{"compound": "(001) tetragonal WCr2 surface", "space_group": "#139", "system": "13.2 Å film", "method": "DFT (PBEsol)", "work function [eV]": 3.9}
{"compound": "InGaAl3Sb5", "space_group": "R3m", "system": "(11-20) surface, 6.6 Å film", "method": "SCAN+rVV10", "remark": "doubtful: it includes the strain energy of another functional's geometry", "γ_surf [J/m2]": 0.7}
{"compound": "cubic Ba3Ca", "space_group": "#225", "system": "neutral Ba-site vacancy (VBa) (next to 4 Ba and 4 Ca), 32-atom cell", "method": "HISS", "D(E) averaged from about 0.4 eV below to about 0.4 eV above EF [states/eV per atom]": 1.309}
{"compound": "L12 TaCo3", "space_group": "Pm-3m", "system": "Mo substituting for Ta, 1 in 8", "method": "r2SCAN meta-GGA", "substitutional energy [eV]": 1.0}
{"compound": "InGa3PAs3", "space_group": "R3m", "system": "(11-20) surface, 8.1 Å film", "method": "HSE06 hybrid DFT", "electron affinity [eV]": 3.7}
{"compound": "(100) tetragonal Sc5Al3 surface", "space_group": "#139", "system": "6.5 Å film", "method": "DFT-LDA", "remark": "doubtful: it includes the strain energy of another functional's geometry", "γ_surf [J/m2]": 1.5}
{"compound": "Pt3Cu", "space_group": "R-3m", "system": "(10-10) surface, 5.5 Å film", "method": "DFT (PBEsol)", "computed VBM–CBM gap [eV]": 0.0}
{"compound": "(101) tetragonal MoPt3Cu2 surface", "space_group": "#123", "system": "10.7 Å film", "method": "OFR2", "work function [eV]": 5.0}
{"compound": "tetragonal VCo2Pt", "space_group": "#123", "system": "Mn substituting for Co (Mn_Co), 1 in 16", "method": "r2SCAN meta-GGA", "remark": "doubtful", "substitutional energy [eV]": -0.6}
{"compound": "rhombohedral Sc2NiZn3", "space_group": "#166", "system": "neutral Sc-on-Zn antisite (ScZn), 24-atom cell", "method": "DFT (PBEsol)", "D(E) averaged from about 0.4 eV below to about 0.4 eV above EF [states/eV per atom]": 0.844}
{"compound": "tetragonal Pd2CuAl", "space_group": "#139", "method": "PET-MAD-S 1.6 (machine-learned potential)", "lowest optical phonon frequency at Γ (imaginary shown as negative) [cm^-1]": 121.0}
{"compound": "Tl2PdHgCl6", "space_group": "C2/m", "system": "(100) surface, 10.3 Å film", "method": "r2SCAN meta-GGA", "electron affinity [eV]": 4.5}
{"compound": "bulk Janus 2H-MoSSe", "system": "sheet, 2 layers", "method": "r²SCAN+D3(BJ)", "remark": "doubtful", "valence band maximum below the vacuum level [eV]": 6.0}
{"compound": "SiSn", "space_group": "P2/m", "method": "DFT (PBEsol)", "lattice parameter along the a axis [angstrom]": 7.386, "unit cell dimension b [angstrom]": 4.182, "lattice constant c [angstrom]": 10.41}
{"compound": "lithium niobate-type MgTiO3", "system": "W substituting for Ti (WTi), 1 in 8", "method": "r2SCAN meta-GGA", "total spin magnetic moment of the cell [μ_B]": 1.999}
{"compound": "cubic Ti4Cu2O", "space_group": "#227", "system": "B substituting for O (BO), 1 in 4", "method": "r2SCAN meta-GGA", "D(E) averaged from about 0.4 eV below to about 0.4 eV above EF [states/eV per atom]": 0.614, "near-EF spin polarization [%]": -6.96, "total spin magnetic moment of the cell [μ_B]": 9.651, "largest local spin magnetic moment μ_spin [μ_B]": 0.461}
{"compound": "(100) orthorhombic TiRhSi surface", "space_group": "#62", "system": "6.2 Å film", "method": "r²SCAN+SOC", "remark": "doubtful: it includes the strain energy of another functional's geometry", "γ_surf [J/m2]": 2.4}
{"compound": "monoclinic Sn7Ge2Si7", "space_group": "#3", "system": "Bi substituting for Sn (BiSn) (site 4 of 5), 1 in 14", "method": "DFT-LDA", "remark": "doubtful: it includes the strain energy of another functional's geometry", "substitutional energy [eV]": 1.1}
{"compound": "(11-20) rhombohedral VCo2Si3 surface", "space_group": "#160", "system": "7.5 Å film", "method": "optB86b-vdW", "work function [eV]": 4.9}
{"compound": "NiSeS", "space_group": "R-3m", "system": "sheet, 1 layer", "method": "DFT-LDA", "remark": "doubtful: it includes the strain energy of another functional's geometry", "formation energy [eV atom⁻¹]": -0.3}
{"compound": "(010) orthorhombic Ti5Nb surface", "space_group": "#38", "system": "4.9 Å film", "method": "r2SCAN meta-GGA", "γ_surf [J/m2]": 1.9}
{"compound": "Rb3Mn2Br7", "space_group": "I4/mmm", "system": "(100) surface, 7.9 Å film", "method": "HISS", "remark": "not the ground state", "computed VBM–CBM gap [eV]": 3.8}
{"compound": "In3AlSb2As2", "space_group": "Amm2", "method": "r2SCAN meta-GGA", "formation energy [eV atom⁻¹]": -0.3}
{"compound": "LaAuGe", "space_group": "P-6m2", "system": "(11-20) surface, 11.0 Å film", "method": "r²SCAN+SOC", "work function [eV]": 3.8}
{"compound": "tetragonal WRh2Al", "space_group": "#123", "method": "r2SCAN meta-GGA", "D(E) averaged from about 0.4 eV below to about 0.4 eV above EF [states/eV per atom]": 0.350}
{"compound": "PdCu4In", "space_group": "F-43m", "system": "neutral Pd-on-In antisite, 24-atom cell, from the pure elements", "method": "SevenNet-0 (machine-learned potential)", "defect formation enthalpy ΔHf [eV]": 0.3}
{"compound": "fergusonite LuNbO4", "system": "Re substituting for Lu (ReLu), 1 in 4", "method": "DFT-LDA", "total spin magnetic moment of the cell [μ_B]": 2, "largest local spin magnetic moment μ_spin [μ_B]": 1.610}
{"compound": "monoclinic Hf2V2C3", "space_group": "#12", "method": "AM05", "D(E) averaged from about 0.4 eV below to about 0.4 eV above EF [states/eV per atom]": 0.421}
{"compound": "hexagonal Zr4AlC2Sb", "space_group": "#187", "system": "neutral Zr-on-Sb antisite (ZrSb), 32-atom cell, from the pure elements", "method": "r2SCAN meta-GGA", "defect formation enthalpy ΔHf [eV]": 1.8}
{"compound": "(001) monoclinic InAlSe2 surface", "space_group": "#15", "system": "12.3 Å film", "method": "TASK", "computed VBM–CBM gap [eV]": 2.2}
{"compound": "(10-10) rhombohedral Ti3Mo3Al2 surface", "space_group": "#155", "system": "10.2 Å film", "method": "SevenNet-0 (machine-learned potential)", "γ_surf [J/m2]": 2.1}
{"compound": "CaRuB", "space_group": "P4/nmm", "method": "r2SCAN meta-GGA", "D(E) averaged from about 0.4 eV below to about 0.4 eV above EF [states/eV per atom]": 0.532, "modulus of rigidity (Hill average) [GPa]": 28.21, "aggregate Young's modulus Y (VRH) [GPa]": 68.73, "elastic stiffness coefficient c13 [GPa]": 5.48, "elastic stiffness coefficient c33 [GPa]": 44.25, "elastic stiffness coefficient c44 [GPa]": 9.90}